- an O vacancy with added S near the interface of amorphous SiO2 on amorphous InGaZnO4 (model 2), 0.5 Å into the amorphous InGaZnO4 from interface 1: TASK (remark: one site in one model; shallow levels aren't counted; includes a wider rearrangement of the stack) stable charge state at the VBM of amorphous InGaZnO4 2 e, stable charge state at the CBM of amorphous InGaZnO4 0.00 e
- O vacancy with 2 added F atoms near the amorphous Al2O3/amorphous InGaZnO4 interface, 0.2 Å from interface 1 on the amorphous InGaZnO4 side: HISS (remark: one site in one model; shallow levels aren't counted) stable charge state at the VBM of amorphous InGaZnO4 2 e, stable charge state at the CBM of amorphous InGaZnO4 0.00 e